- potassium lithium oxide (KLiO) (Pnma, no. 62): r2SCAN shifted to the HSE06 gap real part of the refractive index for E ∥ a at 589 nm 1.66, refractive index nb at 589 nm 1.62, refractive index along the c axis at 589 nm 1.74
- cesium rubidium potassium antimonide (CsRb3K2Sb2) (P3m1, no. 156): r2SCAN+rVV10 shifted to the HSE06 gap ordinary-ray index of refraction at a wavelength of 589 nm 3.07, refractive index along the c axis at 589 nm 3.17
- potassium sodium zinc phosphide (KNaZn2P2) (P-3m1, no. 164): r2SCAN shifted to the HSE06 gap ordinary-ray index of refraction at a wavelength of 589 nm 3.33, refractive index along the c axis at 589 nm 2.52
- Ni(VO)2(PO4)2·4H2O (I4/m, no. 87): r2SCAN+U shifted to the HSE06 gap ordinary-ray index of refraction at a wavelength of 589 nm 1.66, refractive index along the c axis at 589 nm 1.83
- barium palladium fluoride (BaPd3F9) (C2221, no. 20): r2SCAN shifted to the HSE06 gap real part of the refractive index for E ∥ a at 589 nm 1.92, refractive index nb at 589 nm 2.21, refractive index along the c axis at 589 nm 2.23
- C23H24Cl2CoN5O2P (P1): r2SCAN+rVV10 shifted to the HSE06 gap refractive index n for 589 nm light polarised at 29° to the c axis 1.69, refractive index n at 17° from [010] (λ = 589 nm) 1.75, refractive index at 589 nm in a direction 27° from the a axis 1.80
- SrTeSe2 (Pmn21, no. 31): r2SCAN+rVV10 shifted to the HSE06 gap real part of the refractive index for E ∥ a at 589 nm 5.20, refractive index nb at 589 nm 2.49, refractive index along the c axis at 589 nm 4.64
- KCe2Cl6 (C2/c): r2SCAN+U shifted to the HSE06 gap refractive index along the c axis at 589 nm 0.98, RI (λ = 589 nm, close to the ac-plane normal) 1.58, index of refraction for 589 nm light polarized perpendicular to the bc-plane 1.69
- sodium calcium uranium bromide (NaCaUBr6) (P-31c, no. 163): r2SCAN+U shifted to the HSE06 gap ordinary-ray index of refraction at a wavelength of 589 nm 1.85, refractive index along the c axis at 589 nm 1.82
- Sn2IF3 (Cmcm): r2SCAN shifted to the HSE06 gap real part of the refractive index for E ∥ a at 589 nm 2.34, refractive index nb at 589 nm 2.15, refractive index along the c axis at 589 nm 2.32
- cesium uranium sulfide (Cs4US5) (I4, no. 79): r2SCAN+rVV10 shifted to the HSE06 gap ordinary-ray index of refraction at a wavelength of 589 nm 2.31, refractive index along the c axis at 589 nm 2.13
- silver bismuth rhodium oxide (AgBi2RhO6) (R3, no. 146): r2SCAN shifted to the HSE06 gap ordinary-ray index of refraction at a wavelength of 589 nm 2.00, refractive index along the c axis at 589 nm 2.44
- LiSrSmS3 (C2/m): r2SCAN shifted to the HSE06 gap refractive index along the c axis at 589 nm 2.34, index of refraction for 589 nm light polarized perpendicular to the bc-plane 2.39, refractive index nb at 589 nm 2.40
- BaSr3Ca2Mo2O12 (R3m): r2SCAN shifted to the HSE06 gap ordinary-ray index of refraction at a wavelength of 589 nm 2.19, refractive index along the c axis at 589 nm 2.18
- copper phosphide (Cu2P7) (C2/m, no. 12): r2SCAN shifted to the HSE06 gap refractive index n for 589 nm light polarised at 44° to the c axis 4.23, refractive index at 589 nm in a direction 26° from the a axis 4.38, refractive index nb at 589 nm 4.40
- LaTmS3 (P21/m): r2SCAN shifted to the HSE06 gap refractive index at 589 nm for light polarized nearly perpendicular to the ab plane 2.74, refractive index nb at 589 nm 2.75, refractive index at 589 nm in a direction 8° from the a axis 2.77